| compound | symmetry | case | theory | remark | result | experiment |
|---|---|---|---|---|---|---|
| BeZn3S4 | R3m | - | r2SCAN | - | r2SCAN-BTE phonon thermal conductivity at room temperature, maximised over all directions 19.30 W/(m·K) | - |
| potassium molybdate (K2MoO4) | C2/m | (20-1)-oriented surface | r2SCAN | - | ionization potential 5.13 eV | - |
| ordered Cd0.5Zn0.5Te | R3m | - | G0W0 from r2SCAN | - | hole complexity factor (G0W0) 1.1; minimum directional hole effective mass (G₀W₀) 0.32 m0; maximum directional hole effective mass (G₀W₀) 1.37 m0; assured G₀W₀ valence-band complexity factor 1.1; assured DOS mass m_d* for holes from G₀W₀ 0.47 m0 | - |
| Na4NiP2O8 | P21/c | - | r2SCAN+U | the magnetic order is undecided | site magnetic moment (max.) 1.69 Bohr magnetons; magnetisation μ_0M 0.00 T; energy of the lowest non-ferromagnetic order relative to the ferromagnetic state 0.0 meV per magnetic atom | - |
| ZnBeSi2N4 | Pc | - | r2SCAN | - | theoretical density 4.17 g/cm3; energy relative to competing phases 31 meV/atom; cohesive energy per atom 5.37 eV per atom | - |
| Al2AuY | Cmcm | - | r2SCAN | - | B_0 104 GPa | - |
| Cu17Y2 | R-3m | - | r2SCAN | - | E_form -0.11 eV per atom | - |
| orthorhombic praseodymium scandate | - | - | DD-RSH-CAM | 4f levels left out | calculated difference between the lowest direct and fundamental band gaps (E_dir − E_g) in DD-RSH-CAM 0.00 eV | - |
| W5Ta7 | P4/mmm | - | r2SCAN | - | net magnetization 0.00 μB per atom | - |
| Cd5Pr2 | Ibam | - | r2SCAN | - | modulus of rigidity 22 GPa; modulus of elasticity in tension 58 GPa | - |
| Sr2CuSi3 | Fmmm | (110) surface | r2SCAN | - | specific surface energy 0.99 J m⁻² | - |
| Al2GeTe | P-4m2 | - | HSEsol | without LO-TO splitting | highest optical phonon frequency at Γ 385 cm^-1 | - |
| SrSHI | P63mc | - | HSE06+D3 | - | calculated band-gap energy 4.81 eV | - |
| orthorhombic VSmO3 | - | - | r2SCAN+U | - | theoretical density 7.12 g/cm3; energy relative to competing phases -90 meV/atom | density 7.03 g/cm³ (perovskite, from unit-cell volume) |
| In6TeO12 | R-3 | - | Boltzmann equation in r2SCAN | - | ratio of coherence conductivity κ_c to total lattice thermal conductivity κ_L at room temperature (BTE with the r2SCAN functional) 10.00 %; r2SCAN Boltzmann-transport lattice thermal conductivity anisotropy (highest/lowest direction) at room temperature 1.31; smallest principal value of the lattice thermal conductivity tensor at room temperature from the Boltzmann transport equation with r²SCAN 4.74 W/(m·K); mean ratio of phonon line width to phonon frequency at room temperature (DFT-BTE, r2SCAN) 2.40 %; direction-averaged lattice contribution to the thermal conductivity at room temperature from Boltzmann transport theory at the r2SCAN level 5.23 W/(m·K); r2SCAN orientationally averaged lattice thermal conductivity κ_lat for 20 nm grains at room temperature 2.05 W/(m·K) | - |
| Al2(C8H22N2)(PO4)2F2 | P-1 | - | HSE06 | - | calculated minimum vertical gap between the valence and conduction bands 7.30 eV | - |
| YLa3O6 | Ia-3 | - | r2SCAN | - | r2SCAN-BTE phonon thermal conductivity at room temperature, maximised over all directions 6.42 W/(m·K) | - |
| Sc3BiS6 | P21/m | - | AMSET without the carriers' screening of phonons (r2SCAN's bands fitted to HSE06's, with spin-orbit coupling) | - | relative contribution of polar optical phonons to hole scattering in the pure crystal at 900 K 99 %; AMSET p-type PF_best/PF_worst at 900 K and the optimal doping for the best axis 18.1; maximum p-type power factor along the best axis at 900 K from AMSET 9.4 μW/(cm K²); AMSET-predicted p-type electrical conductivity at a carrier density of 10¹⁹ cm⁻³ and T = 900 K 3 S/cm; hole drift mobility μ computed using AMSET at a carrier density of 10¹⁹ cm⁻³ and 900 K 2 cm2/V·s | - |
| Cd2CsI5 | P21/m | - | r2SCAN+rVV10 | - | E_form -0.94 eV per atom | - |
| In2GeTe | I-42d | (211) surface | r2SCAN+rVV10 | - | specific surface energy 0.61 J m⁻² | - |
| ordered CdTe0.2S0.8 | I-4m2 | - | r2SCAN with independent particles and HSE06's gap, at long wavelengths | - | static birefringence Δn (IPA) 0.002; n(0) (IPA) 2.40 | - |
| ordered V5Ge1.5Si1.5 | Fmm2 | - | r2SCAN | - | B_0 156 GPa | - |
| IrFeO4 (110) | I41md | - | r2SCAN | - | workfunction 6.39 eV | - |
| Cu4Er3Ge4 | Immm | - | r2SCAN | - | B_0 112 GPa | - |